3C-carborundum, Ta_C defect, charge state +1, off-center Ta, free-carrier scattering neglected, defect concentration 1×10²⁰ cm⁻³ by r²SCAN + T-matrix and Boltzmann transport (remark: this method missed its lab check on dopants that give free carriers; may not be converged in the phonon mesh) => κ_lat at room temperature with the defects modeled as pure mass disorder 169 W/m-K